First-principles data

LDA predicts that NaTiS<sub>2</sub> (sodium titanium disulfide) (#166) has an average DOS within approximately ±0.2 eV of the Fermi level of 0.601 states/eV per atom and a ⟨v<sub>F</sub>⟩ of 3.192 10⁵ m/s.